HfZr₅Ga₃ [P6₃/mcm, No. 193] by r²SCAN -> volume-normalized absorption cross section of a small nanosphere in water (400–700 nm) 12 μm²/μm³, volume-normalized absorption cross section of a small nanosphere in water (700–1350 nm) 5.6 μm²/μm³
AgAu2In2 [Pmmn] by r²SCAN -> E_f -0.20 eV atom⁻¹
Ba₂Ag₃Au₄In [P4̄m2, No. 115] by r²SCAN -> occupation n_5p per Ba atom 6.0, occupied Ba 5p band centre relative to EF -13.91 eV, occupation n_4d per Ag atom 9.9, occupied Ag 4d band centre relative to EF -4.68 eV, occupation n_5d per Au atom 9.8, occupied Au 5d band centre relative to EF -4.36 eV
LiYbAlCl₆ [P3̄1c, No. 163] by r²SCAN shifted to the HSE06 gap + spin-orbit coupling -> direct absorption edge (α = 1 μm⁻¹) 2.88 eV, computed E_onset − Eg 0.00 eV, direct absorption edge (α = 10 μm⁻¹) 2.96 eV, absorption coefficient at 589 nm from direct transitions 0.00 per μm, ideal solar cell efficiency for a 0.5 μm thick absorber with direct absorption only 5.5 %
RbNaS [P4/nmm] by r²SCAN+rVV10 -> electron density-of-states effective mass 0.30 m0, 300 K effective density of conduction-band states NC 4.2e+18 cm⁻³, CB1–CB2 separation 0.96 eV, effective mass (holes) 2.3 m0, valence band DOS mass 3.9 m0, hole effective density of states (Nv) at 300 K 1.9e+20 cm⁻³
CdZn₂Cl₆ [C2/c, No. 15] by HSE06 -> computed bandgap energy 5.13 eV
Nb₃Ru₄Al [P4/mmm, No. 123] by r²SCAN -> interband contribution to ε2 at 0.5 eV 49, interband contribution to ε2 at 0.75 eV 54, interband contribution to ε2 at 1 eV 40, interband contribution to ε2 at 1.25 eV 24, interband contribution to ε2 at 1.5 eV 23, interband contribution to ε2 at 2 eV 27
HfRhPt₂ [P4/mmm, No. 123] by r²SCAN -> maximum ρλ over the transport axes 11.7 ×10⁻¹⁶ Ω m²
ZnMnF₆ [P3̄1c, No. 163] by r²SCAN+U shifted to the HSE06 gap -> refractive index perpendicular to the c axis at 589 nm 1.73, n (E ∥ c, λ = 589 nm) 1.75
ScNbNi4Al2 [P4/mmm] by r²SCAN -> mean atomic volume 13.4 Å³ per atom
Ir2GeAs [Pmc21] by r²SCAN -> interband contribution to ε2 at 0.5 eV 2.0, interband contribution to ε2 at 0.75 eV 5.5, interband contribution to ε2 at 1 eV 7.7, interband contribution to ε2 at 1.25 eV 12, interband contribution to ε2 at 1.5 eV 18, interband contribution to ε2 at 2 eV 15
CsKRuF₆ [Cm, No. 8] by r²SCAN -> shortest Ru–F bond length 1.89 Å, shortest K–F bond length 2.87 Å, shortest Cs–F bond length 3.01 Å